Computed values

CoZnFe4O8 (F-43m, cubic); PBE+U; lattice constant a 8.529 Å
ScGaN2 (C2/m), +1% biaxial strain in the (001) plane; GGA-PBE; energy relative to the unstrained cell 2.076 meV/atom; mean in-plane stress, positive in tension 3.348 GPa
Cd3HgS2Se2 (P3m1); MACE-MPA-0 (machine-learned potential); volume 28 Å³/atom
Ca4Sc2Mn2O11 (P4/mmm, tetragonal); PET-OMat-S (machine-learned potential) (remark: not the ground state); bulk modulus 133 GPa
Ba3Ti2SnO9 (P4/mmm), at 4 GPa; r²SCAN; lattice constant a 4.020 Å; lattice constant c 12.02 Å; density 6.585 g/cm³; mean distance to the nearest neighbour 2.151 Å
CoNiSi4 (R-3m, rhombohedral), ε_[11-20] = -0.75%, uniaxial; optB88-vdW (remark: doubtful: it includes the strain energy of another functional's geometry); energy relative to the unstrained cell 1.484 meV/atom
CaBaHfZrO6 (Pm, monoclinic), ε_[100] = +2%, uniaxial; HSE06@PBE; calculated smallest direct gap 5.616 eV
Sn3Ge4Si3 (Cm, monoclinic), -3% equibiaxial strain in (001); r²SCAN; density of states within about 0.2 eV of the Fermi level 0.086 states/eV per atom; energy relative to the unstrained cell 20.05 meV/atom; mean in-plane stress, positive in tension -4.123 GPa